a single Mg adatom on W(100) / r2SCAN+rVV10 (remark: the slab's magnetism may be an artefact) / shortest distance to an W atom at the transition state of the lowest-barrier hop: 2.81 angstrom / height above the topmost atom of the clean surface at the saddle point of the lowest-barrier hop: 2.14 angstrom / Bader charge at the saddle point of the lowest-barrier hop: 0.97 e / magnitude of the adatom's Hirshfeld magnetic moment (spin only) at the easiest hop's transition state: 0.01 μB